According to r2SCAN, CaGa2Ge2 (space group P-3m1) has an absorptive part of the interband relative permittivity at 0.5 eV of 12, an absorptive part of the interband relative permittivity at 0.75 eV of 4.4, an absorptive part of the interband relative permittivity at 1 eV of 2.6, an absorptive part of the interband relative permittivity at 1.25 eV of 3.4, an absorptive part of the interband relative permittivity at 1.5 eV of 6.8 and an absorptive part of the interband relative permittivity at 2 eV of 20.

At the r2SCAN level, Sc3Hf4ZrN8 (space group R-3m) shows a per-atom electron population of the occupied Sc(3d) states of 1.6, a scandium 3d band centre (filled states only, Fermi level at zero) of -4.14 eV, a per-atom electron population of the occupied Hf(5d) states of 2.3, a hafnium 5d band centre (filled states only, Fermi level at zero) of -4.82 eV, a per-atom electron population of the occupied Zr(4d) states of 2.5 and a zirconium 4d band centre (filled states only, Fermi level at zero) of -4.31 eV.